Computed values

Al3Cu2Sr4 [C2/m], (110) facet, thickness t = 11.7 Å by PBEsol → surface formation energy 0.84 J/m^2
Rh2Ni2AsP [P4mm], Bi substituting for As, 1 in 4 by HSE06 → N(E) within ~0.4 eV of E_F 0.126 states/eV per atom
AlFe3 [I4/mmm] by PBEsol → magnetic moment per atom 1.43 μB per atom [experiment: AlFe3 (Fm-3m): saturation moment per atom = 1.3 μB]
Cu2V [P6/mmm], (10-10) facet, thickness t = 10.7 Å by MACE-MPA-0 (machine-learned potential) → surface formation energy 1.61 J/m^2
NiPt2Fe [P4/mmm], Ta atom occupying a Pt lattice site, 1/16 substitution by r2SCAN → N(E) within ~0.4 eV of E_F 0.644 states/eV per atom, spin polarisation of the electronic states near the Fermi level -51.64 %, M_tot per cell 37.58 μ_B, maximum site-projected spin moment 3.475 μ_B
Au2Sc3Mg [P4/mmm], (101) facet, thickness t = 13.0 Å by MS-B86bl → N(E) within ~0.2 eV of E_F 0.886 states/eV per atom
InPt [Pm-3m] by PBEsol → volume per atom 17.4 Å³/atom
BiCuCaBaO5 [P4mm], neutral antisite Ca on the Ba sublattice, 36-atom host supercell by SCAN+rVV10 → N(E) within ~0.4 eV of E_F 0.211 states/eV per atom, M_tot per cell 0.008 μ_B, maximum site-projected spin moment 0.003 μ_B
CdK2Rb2P2 [R-3m], (11-20) facet, thickness t = 11.6 Å by r2SCAN+D3(BJ) → valence band maximum below the vacuum level 2.62 eV
AlGaInSb3 [P3m1], Hg atom occupying an In lattice site (site 1 of 2), 1/6 substitution by HSE06 → theoretical largest E_g near the Fermi energy 0.275 eV, theoretical gap between the highest occupied and lowest unoccupied levels 0.000 eV
Sc3NiCu2 [Cmmm], (010) surface, 13.4 Å film by PBEsol → work function 3.50 eV
alpha-GeSe [Pnma], Nb substituting for Ge, 12.5% Nb by rVV10 (remark: doubtful: the moment doesn't fit the electron count, so bands are partly filled on this k-mesh) → theoretical gap between the highest occupied and lowest unoccupied levels 0.000 eV